First-principles data

At the r2SCAN level, Be-substituted AlAs (F-43m, 3.12% Be occupancy on the Al site, 6.8×10²⁰ cm⁻³) (neutral impurities periodically arranged on sites of -43m symmetry, cell dimensions from r2SCAN for the undoped crystal) (remark: not checked against measurements) shows a mean NN distance dNN of Be of 2.313 Å, a Be off-center displacement of 0.00 Å and a mean undoped-host bond length at the substitution site of 2.459 Å.